Calculated properties

crystal  symmetry  case  theory  remark  result
TlGaCl2F4  C2/m  -  rev-vdW-DF2  doubtful: it includes the strain energy of another functional's geometry  formation enthalpy -1.81 eV per atom
MgPd₅As  P4/mmm, tetragonal  -  HSE06  without LO-TO splitting  top zone-centre optical mode 243 cm⁻¹
RuNi₃Si₈  Pm3̄m, cubic  (001) plane strained biaxially by +0.8%  TPSS  -  electronic density of states near the Fermi level (within about 0.4 eV) 0.239 states/eV per atom
Co₄Pt  Immm, orthorhombic  in the Co₄Ni lattice  r2SCAN  -  average distance from each atom to its closest neighbor 2.332 Å; mean distance between the platinum site and the 12 closest atoms 2.529 Å
ordered Si₀.₅Ge₀.₂₅Sn₀.₂₅  P3m1, trigonal  P = 1 GPa  optB88-vdW  -  theoretical bandgap 0.00 eV
Pb₃CdSnS₅  R3m, rhombohedral  -  r2SCAN-L  -  formation enthalpy -0.64 eV per atom
ordered CaS₀.₅Se₀.₅  P4/mmm, tetragonal  -  LDA  -  V/N 23.1 A^3/atom
ScTlGeCl₆  P312, trigonal  -  MGGAC  doubtful  CBM effective mass 4.28 mₑ
MgY₂SnN₄  I4̄2m, tetragonal  -  LDA  -  formation enthalpy -1.30 eV per atom
Ta₂Nb₂C₃  R3m, rhombohedral  -  PBEsol  -  softest optical mode frequency at q = 0 (negative if unstable) 74.54 cm⁻¹; phonon-limited basal-plane resistivity at 300 K 62.57 μΩ cm; phonon resistivity ρph parallel to c at T = 300 K 85.47 μΩ cm; λ 0.502; electronic mean free path ℓ at 300 K 4.338 nm
InAuAs₂  P2/m, monoclinic  -  BEEF-vdW  -  electronic density of states near the Fermi level (within about 0.2 eV) 0.412 states/eV per atom
orthorhombic ZnAs  -  P = 16 GPa  r2SCAN  -  longest As–neighbour distance in the first coordination sphere 2.543 Å; volumetric change -14.30 %